rhombohedral LuMg2O6Sb [R3, rhombohedral] | G0W0 with spin-orbit coupling | calculated VBM–CBM gap: 5.98 eV
tetragonal Br8ThTi [I-4, tetragonal] | r2SCAN+rVV10 | ΔHf: -1.51 eV per atom